Computed values

compound & case & functional & remark & result \\
\hline
SiO$_2$/Si(001) stack under +1.5% biaxial strain (tensile) & O atom (bonded to 2 Si at 1.63 Å with an angle of 151°; 6.0 Å from the defect's centre; 5.0 Å into the amorphous SiO2 from the other interface) at interstitial H (charge +1; 4.7 Å into the amorphous SiO2 from the interface) in a stack & PBEsol ΔSCF on HSE06 geometries & atoms' shifts narrowly missed their lab check; one small model of the interface & O 1s core-level shift with respect to the mean binding energy in the interior of a-SiO$_2$ without the defect 0.52 eV; initial-state contribution to the O 1s core-level shift relative to the mean line position inside defect-free amorphous SiO$_2$ 0.60 eV; final-state term in ΔE$_B$(O 1s), taking the interior mean of the defect-free amorphous SiO$_2$ as zero -0.08 eV \\
amorphous In-Ga-Zn-O (In:Ga:Zn = 3:2:1) & O atom (of a hydroxyl; neighbours Zn at 2.08 Å (which has 4 O), In at 2.15 Å (6 O), In at 2.32 Å (6 O); H at 0.999 Å; 1.0 Å from the defect) at interstitial H (charge +1; as a hydroxyl; nearest metals In at 2.5 Å, Zn at 2.5 Å, Zn at 2.8 Å, In at 2.9 Å and In at 3.0 Å) & r2SCAN ΔSCF & a learned potential made the glass; without the cell's charged background, about 0.2 eV higher per unit of positive charge & O 1s core-level binding energy shift relative to the O average in the defect-free film 1.31 eV \\
monoclinic HfO$_2$(010) sandwiched between TiN(001) electrodes with an excess of 7.5 O atoms/nm² & O atom (bonded to 3 Hf at 2.03 to 2.08 Å; 0.2 Å from the defect's centre; 4.2 Å into the monoclinic HfO2(010) from the electrode's outer plane) at an O vacancy (4.1 Å into the monoclinic HfO2(010) from the electrode's outer plane) in a stack & LAK ΔSCF on r2SCAN geometries & atoms' shifts narrowly missed their lab check; one small model of the interface; includes a wider rearrangement of the stack; atoms move off their sites; the defect has rebonded away from its first site; a lower structure may be missing & defect-induced shift in the O 1s binding energy of the same atom 0.87 eV \\
interface model of monoclinic HfO$_2$(001) on a-SiO$_2$ & O atom (bonded to 1 H at 0.97 Å and 2 Hf at 2.03 to 2.18 Å; bonded to the added H; 0.1 Å into the monoclinic HfO2 from the interface) at an O vacancy with added 2 H (charge +4; 0.5 Å into the amorphous SiO2 from the interface) in a stack & r2SCAN ΔSCF on HSE06 geometries & atoms' shifts narrowly missed their lab check; one small model of the interface; atoms move off their sites; the passivant doesn't stay bonded at the defect & defect-induced shift in the O 1s binding energy of the same atom 3.66 eV \\
amorphous ternary oxide containing gallium and zinc in a mole ratio of 1 to 2 & O atom (of a hydroxyl; neighbours Zn at 1.93 Å (which has 4 O), Zn at 1.97 Å (3 O); H at 0.971 Å; 0.97 Å from the defect) at interstitial H (charge -1; as a hydroxyl; nearest metals Zn at 2.4 Å, Zn at 2.5 Å, Zn at 2.6 Å, Zn at 2.6 Å and Ga at 3.2 Å) & LAK ΔSCF on r2SCAN geometries & a learned potential made the glass; metals trap two of the electrons, and in HSE06 such forms are almost never as stable as charge +1; includes a lasting rearrangement of the glass; without the cell's charged background, about 0.2 eV higher per unit of positive charge & O 1s core-level binding energy shift relative to the O average in the defect-free film 1.00 eV \\
a-Al$_2$O$_3$ on a-In$_3$GaZn$_2$O$_8$ & O atom (bonded to 1 H at 0.98 Å, 1 Ga at 1.97 Å, 1 Zn at 2.02 Å and 1 In at 2.42 Å; bonded to the added H; 1.6 Å into the amorphous In3GaZn2O8 from the interface) at an In vacancy with added H (charge +1; spin moment 1 μB; 1.6 Å into the amorphous In3GaZn2O8 from the interface) in a stack & HSE06 ΔSCF & atoms' shifts narrowly missed their lab check; one small model of the interface; the mean of any spin-split line; the passivant doesn't stay bonded at the defect & O 1s core-level shift with respect to the mean binding energy in the interior of a-In$_3$GaZn$_2$O$_8$ without the defect 1.83 eV \\
amorphous ternary oxide containing indium and zinc in a mole ratio of 1 to 5 & O atom (neighbours Zn at 1.91 Å (which has 4 O), Zn at 1.92 Å (4 O), Zn at 1.95 Å (4 O), Zn at 2.49 Å (5 O); 2.72 Å from the defect) at interstitial H (charge -1; as H on metal; nearest metals Zn at 1.6 Å, Zn at 1.9 Å, Zn at 2.1 Å, Zn at 3.0 Å and Zn at 3.1 Å) & HSE06 ΔSCF on r2SCAN geometries & not checked against measurements; a learned potential made the glass; usually not the lowest form at this charge; without the cell's charged background, about 0.2 eV higher per unit of positive charge & O 1s core-level binding energy shift relative to the O average in the defect-free film -0.68 eV \\
a-HfO$_2$ on a-InGa$_3$Zn$_2$O$_8$ & O atom (bonded to 3 Hf at 2.02 to 2.29 Å; 2.1 Å from the defect's centre; 5.6 Å into the amorphous HfO2 from the other interface) at an O vacancy (charge +2; 5.8 Å into the amorphous HfO2 from the interface) in a stack & PBEsol ΔSCF on HSE06 geometries & atoms' shifts narrowly missed their lab check; one small model of the interface & defect-induced shift in the O 1s binding energy of the same atom 0.51 eV; initial-state part of the defect-induced O 1s BE shift (same atom, with vs. without the defect) 0.54 eV; core-hole screening contribution to the O 1s shift with respect to the same atom in the absence of the defect -0.03 eV \\
a-Al$_2$O$_3$ on a-InGaZnO$_4$ & O atom (bonded to 2 Zn at 1.97 to 2.05 Å and 2 In at 2.15 to 2.30 Å; 2.7 Å from the defect's centre; 6.9 Å into the amorphous InGaZnO4 from the interface) at an O vacancy with added F (charge +1; 6.0 Å into the amorphous InGaZnO4 from the interface) in a stack & PBEsol ΔSCF on HSE06 geometries & atoms' shifts narrowly missed their lab check; one small model of the interface; includes a wider rearrangement of the stack & defect-induced shift in the O 1s binding energy of the same atom 0.42 eV; initial-state part of the defect-induced O 1s BE shift (same atom, with vs. without the defect) 0.42 eV; core-hole screening contribution to the O 1s shift with respect to the same atom in the absence of the defect 0.00 eV \\
amorphous In-Ga-Zn oxide (In:Ga:Zn = 1:4:1) & O atom (neighbours Ga at 1.84 Å (which has 4 O), Ga at 1.88 Å (5 O), Zn at 1.94 Å (5 O); 2.48 Å from the defect) at interstitial H (charge -1; as H on metal; nearest metals Ga at 1.7 Å, Ga at 1.8 Å, Ga at 2.7 Å, Ga at 2.9 Å and Zn at 3.2 Å) & r2SCAN ΔSCF & not checked against measurements; a learned potential made the glass; usually not the lowest form at this charge; without the cell's charged background, about 0.2 eV higher per unit of positive charge & O 1s core-level binding energy shift relative to the O average in the defect-free film -1.10 eV \\
amorphous Ga-Zn oxide (Ga:Zn = 1:1) & O atom (neighbours Ga at 1.85 Å (which has 4 O), Zn at 2.03 Å (4 O), Zn at 2.04 Å (4 O), Zn at 2.07 Å (5 O)), defect-free, quenched sample 8 & HSE06 ΔSCF on r2SCAN geometries & not checked against measurements; a learned potential made the glass & O 1s core-level binding energy shift relative to the O average in the defect-free film 0.05 eV \\
rock-salt magnesium monoxide & Al at the Mg position complexed with F at the O position (Al$_\text{Mg}$–F$_\text{O}$), charge 0, atom: O with 1 Al at 1.92 Å and 5 Mg at 2.14 to 2.24 Å, 1.9 Å from the defect & HSE06 ΔSCF on r2SCAN geometries & such values missed their lab check & binding-energy shift of the O 1s photoemission peak from its position in the defect-free material 0.44 eV \\